First-principles data

Formula, Space group, Method, Result
Ti2Ni3PdAl2, P-4m2, r²SCAN, average Bader charge of Ti 1.44 e; average Bader charge of Ni -1.36 e; average Bader charge of Pd -1.84 e; average Bader charge of Al 1.52 e
Sc2CoPt, Fm-3m, r²SCAN, average Bader charge of Sc 1.58 e; average Bader charge of Co -0.86 e; average Bader charge of Pt -2.31 e
La2Cd2SbPO2, P4mm, r²SCAN, average Bader charge of La 2.03 e; average Bader charge of Cd 0.39 e; average Bader charge of Sb -0.94 e; average Bader charge of P -1.17 e; average Bader charge of O -1.36 e
CuAuSe2S2, P21/m, r²SCAN, average Bader charge of Cu 0.51 e; average Bader charge of Au 0.27 e; average Bader charge of Se -0.05 e; average Bader charge of S -0.34 e
Mn15CrO32, C2/m, r2SCAN+U, average Bader charge of Mn 1.99 e; average Bader charge of Cr 2.06 e; average Bader charge of O -1.00 e
C13H15NO5, P-1, r2SCAN+rVV10, average Bader charge of C 0.38 e; average Bader charge of H 0.05 e; average Bader charge of O -1.01 e; average Bader charge of N -0.68 e
La2Hf2O5Te2, I4/mmm, r2SCAN+rVV10, average Bader charge of La 1.87 e; average Bader charge of Hf 2.65 e; average Bader charge of O -1.37 e; average Bader charge of Te -1.10 e
W3MoTe2Se2S4, P3m1, r2SCAN+rVV10, average Bader charge of W 1.10 e; average Bader charge of Mo 1.35 e; average Bader charge of Te -0.29 e; average Bader charge of Se -0.58 e; average Bader charge of S -0.73 e
HgIn2SnI4, C2/m, r2SCAN+rVV10, average Bader charge of Hg -0.09 e; average Bader charge of In 0.65 e; average Bader charge of Sn 0.97 e; average Bader charge of I -0.55 e
Pd13In2, P-1, r²SCAN, average Bader charge of Pd -0.13 e; average Bader charge of In 0.86 e
IrTe6I3, R-3c, r2SCAN+rVV10, average Bader charge of Ir -0.32 e; average Bader charge of Te 0.22 e; average Bader charge of I -0.34 e
K4CaSi3O9, Ama2, r²SCAN, average Bader charge of K 0.85 e; average Bader charge of Ca 1.64 e; average Bader charge of Si 3.30 e; average Bader charge of O -1.66 e
NiCu5Ga2, Pbam, r²SCAN, average Bader charge of Ni -0.22 e; average Bader charge of Cu -0.07 e; average Bader charge of Ga 0.28 e
Cs2LiCrI6, P-3m1, r2SCAN+U+rVV10, average Bader charge of Cs 0.84 e; average Bader charge of Li 0.90 e; average Bader charge of Cr 1.27 e; average Bader charge of I -0.64 e
Ca2Ge3, Cmcm, r²SCAN, average Bader charge of Ca 1.38 e; average Bader charge of Ge -0.92 e
Mn2Pd4GaSb, R-3m, r²SCAN, average Bader charge of Mn 0.91 e; average Bader charge of Pd -0.62 e; average Bader charge of Ga 0.49 e; average Bader charge of Sb 0.16 e
Zr3NiBi, P21/m, r²SCAN, average Bader charge of Zr 1.05 e; average Bader charge of Ni -1.51 e; average Bader charge of Bi -1.65 e
double perovskite Y2NiMnO6, -, r2SCAN+U, average Bader charge of Y 2.25 e; average Bader charge of Ni 1.33 e; average Bader charge of Mn 1.98 e; average Bader charge of O -1.30 e
ZrNiAl-type YbPdSn, -, r²SCAN, average Bader charge of Yb 1.40 e; average Bader charge of Pd -1.15 e; average Bader charge of Sn -0.25 e
Eu3Mg5Si5, Pnma, r²SCAN, average Bader charge of Eu 1.23 e; average Bader charge of Mg 1.50 e; average Bader charge of Si -2.24 e
NaBaLaH6, P3, r²SCAN, average Bader charge of Na 0.85 e; average Bader charge of Ba 1.43 e; average Bader charge of La 1.86 e; average Bader charge of H -0.69 e
La2Nb2N5, C2/m, r²SCAN, average Bader charge of La 1.90 e; average Bader charge of Nb 2.18 e; average Bader charge of N -1.63 e
Ba3Au4Al2, C2/m, r²SCAN, average Bader charge of Ba 1.28 e; average Bader charge of Au -1.63 e; average Bader charge of Al 1.33 e
C9H13NO4, P21, r2SCAN+rVV10, average Bader charge of C 0.38 e; average Bader charge of H 0.10 e; average Bader charge of O -1.02 e; average Bader charge of N -0.72 e
CaY2Au4Al, R-3m, r²SCAN, average Bader charge of Ca 1.39 e; average Bader charge of Y 1.76 e; average Bader charge of Au -1.48 e; average Bader charge of Al 1.04 e
CaNiRhP2, I-4m2, r²SCAN, average Bader charge of Ca 1.38 e; average Bader charge of Ni 0.12 e; average Bader charge of Rh -0.37 e; average Bader charge of P -0.56 e
Ni2CuAl2, C2/c, r²SCAN, average Bader charge of Ni -1.35 e; average Bader charge of Cu -0.80 e; average Bader charge of Al 1.75 e
Ce3Ni13B2, P6/mmm, r²SCAN, average Bader charge of Ce 1.45 e; average Bader charge of Ni -0.28 e; average Bader charge of B -0.34 e
Cr3Si-type Mo3Sn, -, r²SCAN, average Bader charge of Mo 0.10 e; average Bader charge of Sn -0.29 e
BaNiPuS3, Cmcm, r²SCAN, average Bader charge of Ba 1.47 e; average Bader charge of Ni 0.33 e; average Bader charge of Pu 1.78 e; average Bader charge of S -1.19 e
YNi3P2, C2/m, r²SCAN, average Bader charge of Y 1.75 e; average Bader charge of Ni -0.02 e; average Bader charge of P -0.85 e
Mg4PdAl, I422, r²SCAN, average Bader charge of Mg 1.22 e; average Bader charge of Pd -3.36 e; average Bader charge of Al -1.52 e